Computed values

LDA (VWN) predicts that Au5 Pd1 (space group R32, #155) has a density of states within about 0.2 eV of the Fermi energy of 0.321 states/eV per atom.